Hf8C2N3 (C2/m), neutral point defect V_C, 26-atom supercell, elemental reference states / r2SCAN / E_f 1.88 eV
FeNbF6 (iron niobium fluoride) (Fm-3m), neutral point defect V_Nb, 32-atom supercell, elemental reference states / PBEsol / E_f 5.52 eV
La4BiAsSe2 (P2/m), neutral La interstitial, 32-atom cell, from the pure elements / r2SCAN / E_f 3.52 eV
Ba6PdAg5 (C2/m), neutral Ag vacancy (next to 4 Ag, 8 Ba and 2 Pd), 36-atom cell, from the pure elements / r2SCAN+D3(BJ)-ATM / E_f 0.41 eV
Nb2MoVS8 (niobium molybdenum vanadium sulfide) (Pmm2), neutral point defect Vac_S (next to 1 Mo and 2 Nb), 24-atom supercell, elemental reference states / r2SCAN (remark: doubtful: it includes the strain energy of another functional's geometry) / E_f 2.84 eV
Rb2Zn3O4 (rubidium zinc oxide) (C2/c), neutral point defect V_Zn (site 1 of 2), 36-atom supercell, elemental reference states / r2SCAN+D3(BJ) / E_f 4.66 eV
HfNi2B2 (hafnium nickel boride) (I4/mmm), neutral point defect B_Ni, 25-atom supercell, elemental reference states / HSE06 (remark: doubtful: it includes the strain energy of another functional's geometry) / E_f 1.09 eV
intermetallic Ti2Ru (Cmcm), neutral point defect V_Ru, 36-atom supercell, Ti-rich conditions / HSE06 (remark: doubtful: it includes the strain energy of another functional's geometry) / E_f 1.79 eV